Computed values

When hexagonal caesium magnesium chloride (-4.5% biaxial strain in the (0001) plane) is calculated with GGA-PBE, the strain-induced change in total energy is 16.32 meV atom⁻¹ and the mean biaxial stress (tension positive) is -1.936 GPa.

When AsCu3Li3P in No. 156 (+2% uniaxial strain along [1-100]) is calculated with PET-OMat-S (machine-learned potential), the strain-induced change in total energy is 0.002 meV atom⁻¹ and the σ_uniaxial (tensile > 0) is 0.300 GPa.

When HfO8Si2Zr in No. 119 (+1.6% biaxial strain in the (001) plane) is calculated with GGA-PBE, the strain-induced change in total energy is 5.851 meV atom⁻¹ and the mean biaxial stress (tension positive) is 5.111 GPa.

When HfMn2 in No. 194 (-1% biaxial strain in the (11-20) plane) is calculated with PET-MAD-S 1.6 (machine-learned potential), the strain-induced change in total energy is 1.573 meV atom⁻¹ and the mean biaxial stress (tension positive) is -1.728 GPa.

When Cd3S5Se3Zn5 in No. 8 (+0.8% uniaxial strain along [010]) is calculated with Stillinger-Weber (force field), the strain-induced change in total energy is 0.422 meV atom⁻¹ and the σ_uniaxial (tensile > 0) is 0.733 GPa.

We ran GFN1-xTB (tight binding) on AlGaIn2N4 in No. 6 (-1% uniaxial strain along [001]) and found that its strain-induced change in total energy is 0.479 meV atom⁻¹ and its σ_uniaxial (tensile > 0) is -1.028 GPa.

When CdHgSe2 in No. 115 (-4.5% biaxial strain in the (001) plane) is calculated with DFT-LDA, the strain-induced change in total energy is 14.97 meV atom⁻¹ and the mean biaxial stress (tension positive) is -1.960 GPa.

We ran GGA-PBEsol on Cd2Zn2S3Se in R3m (+3% uniaxial strain along [0001], other dimensions held) and found that its strain-induced change in total energy is 6.930 meV atom⁻¹ and its σ_uniaxial (tensile > 0) is 3.487 GPa.

When CGePbSi in No. 6 (+0.5% biaxial strain in the (001) plane) is calculated with GGA-PBEsol, the strain-induced change in total energy is 0.321 meV atom⁻¹ and the mean biaxial stress (tension positive) is 0.508 GPa.

We ran SevenNet-l3i5 (machine-learned potential) on a sheet of TiSTe (+2% biaxial strain in its plane) and found that its strain-induced change in total energy is 4.706 meV atom⁻¹ and its mean normal membrane stress (tension positive) is 0.974 N/m.

When Ti3C2Ge in P63/mmc (-3% uniaxial strain along [1-100]) is calculated with PET-OMAD-S (machine-learned potential), the strain-induced change in total energy is 9.694 meV atom⁻¹ and the σ_uniaxial (tensile > 0) is -8.708 GPa.

When Nb2Mo2Se5S in Pm (+1.6% biaxial strain in the (001) plane) is calculated with PET-OMAD-S (machine-learned potential), the strain-induced change in total energy is 3.813 meV atom⁻¹ and the mean biaxial stress (tension positive) is 2.055 GPa.

When barium monosilicide (BaSi) in No. 63 (-3% biaxial strain in the (001) plane) is calculated with GGA-PBEsol, the strain-induced change in total energy is 14.03 meV atom⁻¹ and the mean biaxial stress (tension positive) is -2.689 GPa.

We ran MACE-MPA-0 (machine-learned potential) on indium(II) sulfide (InS) in No. 58 (+3.6% biaxial strain in the (100) plane, other dimensions held) (remark: doubtful: it relaxed to a cell whose proportions differ from the given one's by over 8%) and found that its strain-induced change in total energy is 20.08 meV atom⁻¹ and its mean biaxial stress (tension positive) is 3.333 GPa.

When MoN5Ti4 in No. 12 (-3% biaxial strain in the (001) plane) is calculated with PET-OMAD-S (machine-learned potential), the strain-induced change in total energy is 26.35 meV atom⁻¹ and the mean biaxial stress (tension positive) is -15.77 GPa.

We ran PET-OMat-S (machine-learned potential) on Sm3InN in Pm-3m (+1.5% uniaxial strain along [001]) and found that its strain-induced change in total energy is 2.359 meV atom⁻¹ and its σ_uniaxial (tensile > 0) is 2.020 GPa.

When C4HfMoTa2 in No. 160 (-3% uniaxial strain along [1-100]) is calculated with MACE-MPA-0 (machine-learned potential), the strain-induced change in total energy is 15.51 meV atom⁻¹ and the σ_uniaxial (tensile > 0) is -14.73 GPa.

We ran GFN1-xTB (tight binding) on AlAsInP in No. 160 (-1.5% biaxial strain in the (0001) plane) and found that its strain-induced change in total energy is 3.498 meV atom⁻¹ and its mean biaxial stress (tension positive) is -1.620 GPa.

When Al2Ga3N6Sc in No. 157 (+1% biaxial strain in the (0001) plane) is calculated with PET-OMat-S (machine-learned potential), the strain-induced change in total energy is 2.611 meV atom⁻¹ and the mean biaxial stress (tension positive) is 3.509 GPa.

We ran GGA-PBEsol on indium gallium zinc oxide (InGaZnO4) in No. 160 (+2% uniaxial strain along [11-20]) and found that its strain-induced change in total energy is 2.029 meV atom⁻¹ and its σ_uniaxial (tensile > 0) is 2.936 GPa.

We ran SCAN on an atomically thin sheet of tungsten(IV) telluride (WTe2) (+3% biaxial strain in its plane) and found that its strain-induced change in total energy is 21.07 meV atom⁻¹ and its mean normal membrane stress (tension positive) is 3.034 N/m.

When B20 iron monosilicide (+1% biaxial strain in the (111) plane) is calculated with MACE-MPA-0 (machine-learned potential), the strain-induced change in total energy is 2.537 meV atom⁻¹ and the mean biaxial stress (tension positive) is 3.727 GPa.

We ran r2SCAN meta-GGA on rock salt barium monosulfide in No. 225 (+2% uniaxial strain along [110]) and found that its strain-induced change in total energy is 2.181 meV atom⁻¹ and its σ_uniaxial (tensile > 0) is 1.128 GPa.

When magnesium orthogermanate (Mg2GeO4) in No. 164 (-0.8% uniaxial strain along [11-20]) is calculated with rigid-ion Morse (force field), the strain-induced change in total energy is 0.213 meV atom⁻¹ and the σ_uniaxial (tensile > 0) is -0.761 GPa.

We ran PET-OMAD-S+D3(BJ) (machine-learned potential) on MgZn2S3 in P3m1 (+3% biaxial strain in the (0001) plane) and found that its strain-induced change in total energy is 14.34 meV atom⁻¹ and its mean biaxial stress (tension positive) is 3.782 GPa.

We ran MACE-MPA-0 (machine-learned potential) on Co10LaNd in No. 47 (-1.5% biaxial strain in the (100) plane) and found that its strain-induced change in total energy is 3.454 meV atom⁻¹ and its mean biaxial stress (tension positive) is -2.647 GPa.

We ran GGA-PBEsol on O9Pb3Sn2Ti in No. 6 (+0.8% biaxial strain in the (001) plane) and found that its strain-induced change in total energy is 0.899 meV atom⁻¹ and its mean biaxial stress (tension positive) is 1.604 GPa.

We ran PET-OMAD-S (machine-learned potential) on Ge3N8SiSn2 in No. 8 (+1.5% biaxial strain in the (001) plane) and found that its strain-induced change in total energy is 7.122 meV atom⁻¹ and its mean biaxial stress (tension positive) is 6.892 GPa.

When zirconium(IV) oxide (ZrO2) in No. 137 (+3.6% uniaxial strain along [110], other dimensions held) is calculated with MACE-MPA-0 (machine-learned potential), the strain-induced change in total energy is 19.07 meV atom⁻¹ and the σ_uniaxial (tensile > 0) is 14.10 GPa.

When Sn3SeO6 in P-1 (+0.8% biaxial strain in the (001) plane) is calculated with rev-vdW-DF2, the strain-induced change in total energy is 0.257 meV atom⁻¹ and the mean biaxial stress (tension positive) is 0.436 GPa.

We ran r2SCAN meta-GGA on Al7NiPt2Ru4 in No. 99 (-2.4% uniaxial strain along [110], other dimensions held) (remark: doubtful) and found that its strain-induced change in total energy is 9.545 meV atom⁻¹.

When NbRu6Ta in No. 123 (+2.4% shear strain between [001] and [110]) is calculated with PET-OMAD-S (machine-learned potential), the strain-induced change in total energy is 4.174 meV atom⁻¹ and the shear stress component is 3.891 GPa.